Calculated properties

We ran rVV10 on C5H7N11O6 (P-1) (at 1 GPa) and found that its min. optical phonon freq. at Γ (imag. as negative) is 47.72 cm^-1.
When La2Rh3Al (R-3m) is calculated with HSE06, the min. optical phonon freq. at Γ (imag. as negative) is 84.34 cm^-1.
We ran PET-OMat-S (machine-learned potential) on Ba2Os3O8 (C2/m) and found that its min. optical phonon freq. at Γ (imag. as negative) is 87.65 cm^-1.
When Li2YSbS4 (I-4m2) is calculated with MACE-MPA-0 (machine-learned potential), the min. optical phonon freq. at Γ (imag. as negative) is -116.4 cm^-1.